{"formula": "free-standing (001) slab of tetragonal (P42/nmc) HfO2 with 7 cation layers", "case": "Miller indices referred to a 3.6 × 3.6 × 5.2 Å cell, clean surface", "xc": "r2SCAN+rVV10", "remark": "not checked against measurements; the k-mesh can miss a band edge", "ionisation energy (mean of both faces) [eV]": 7.68, "electron affinity (mean of both faces) [eV]": 3.47, "calculated band gap (counting any surface states) [eV]": 4.21}
{"formula": "parallel two-layer stack with HfS2 (AbC) below and SnS2 (AbC) above", "case": "anion positions in capital letters, lowest plane first, strained to remove the lattice mismatch", "xc": "rev-vdW-DF2 with spin-orbit coupling", "remark": "not checked against measurements", "valence band maximum relative to the vacuum above (at Γ) [eV]": -6.562, "share of the valence band maximum on layer 1 from the bottom [%]": 99, "share of the valence band maximum on layer 2 from the bottom [%]": 1, "conduction band minimum relative to the vacuum above (at M) [eV]": -5.508, "share of the conduction band minimum on layer 1 from the bottom [%]": 55, "share of the conduction band minimum on layer 2 from the bottom [%]": 45}